We ran r²SCAN+rVV10 on NEtMe2 adsorbed on α-cristobalite SiO2(101) with 4.9 single silanols per nm² (intact molecule, surface coverage 0.61 nm^-2) and found that its shortest hydrogen bond (O-H···N, from the surface's H to the acceptor) is 1.52 Å and its largest change in C-N bond length on adsorption is 0.015 Å.